| Compound | Symmetry | Theory | Result |
|---|---|---|---|
| Cs$_{2}$NiGeBr$_{6}$ | No. 225 | r²SCAN+U+rVV10 | separation of the two highest valence bands in the VBM spin channel 0.44 eV |
| Li$_{2}$CuSiO$_{4}$ | No. 121 | DFT-r2SCAN | separation of the two highest valence bands in the VBM spin channel 0.00 eV |
| C$_{3}$H$_{6}$MnN$_{4}$O$_{4}$ | No. 29 | r²SCAN+rVV10 | separation of the two highest valence bands in the VBM spin channel 0.00 eV |
| SrPdNpO$_{6}$ | No. 163 | DFT-r2SCAN | separation of the two highest valence bands in the VBM spin channel 0.00 eV; splitting between the highest spin-up and highest spin-down valence states 0.15 eV |
| Ba2VO4 | P21/c | r²SCAN+U | separation of the two highest valence bands in the VBM spin channel 0.00 eV |
| K2PuSnBr8 | P2/m | r²SCAN+rVV10 | separation of the two highest valence bands in the VBM spin channel 0.00 eV |
| EuGa$_{2}$Br$_{8}$ | No. 12 | r²SCAN+rVV10 | separation of the two highest valence bands in the VBM spin channel 0.00 eV |
| GdCoH3 | Cmcm | DFT-r2SCAN | separation of the two highest valence bands in the VBM spin channel 0.50 eV |